rocksalt lead(II) sulfide, I(S), 1 out of 16 by r²SCAN → a-axis length 6.026 angstrom, mean distance between the dopant and its 6 nearest neighbours 3.228 angstrom, volume change per atom 2.642 %
Hf3N [R-3c], Ti substituting for Hf, 1 in 24 by optB88-vdW → N(E) within ~0.4 eV of E_F 0.676 states/eV per atom
Al5Se8 (aluminum selenide) [F-43m, #216], (0 0 1) facet, 15.6 Å slab by LDA → work function Φ 5.61 eV
Heusler ScCu2Ga, Lu(Sc), 1 out of 8 by BLYP (remark: doubtful: it includes the strain energy of another functional's geometry) → ΔE_sub 0.27 eV
Pt-Pd-In compound Pt2PdIn4 [R-3m, #166], (10-11) facet, 10.8 Å slab by HISS → calculated bandgap 0.00 eV
Mg-Y-Al compound MgYAl4, film with its surfaces parallel to the (100) planes, ~9 Å slab cut parallel to the {11-20} planes of the hexagonal parent structure by BLYP → N(E) within ~0.2 eV of E_F 0.502 states/eV per atom
CsNa2TaSe2S2 [Fmm2, #42] by MACE-MPA-0 (machine-learned potential) → speed of sound (shear waves, polycrystal) 1.451 km s⁻¹, Debye temperature (elastic) 150.9 K
B2 nickel monoaluminide [Pm-3m, #221], Bi(Ni), 1 out of 16 by TPSS → N(E) within ~0.4 eV of E_F 0.376 states/eV per atom